Simulation summary

When the CH3F adsorption complex on clean Ru(0001) (coverage 0.99 per nm², intact) is calculated with RPBE (remark: the same calculation in r2SCAN+rVV10 missed its lab check; the program warned about an electronic state), the electronic adsorption energy ΔE_ads, exothermic negative is -0.02 eV.
When a Rh atom occupying a Hf lattice site (Rh_Hf) in m-hafnia (net spin 0 μB at charge -1 and 1 μB at charge -2) is calculated with HISS (remark: the host also self-traps holes; such values missed their lab check), the vertical emission energy for recombination of a valence band hole with the defect in charge state -2 is 3.11 eV and the E_abs for hole photoemission to the valence band from q = -1 (vertical) is 6.11 eV.